{"compound": "WZrSi₂", "space_group": "P2₁/m", "method": "HSE", "volume [Å³ per atom]": 15.7}
{"compound": "MgSnSe₂", "space_group": "R3̄m", "method": "r²SCAN", "volume [Å³ per atom]": 24.1}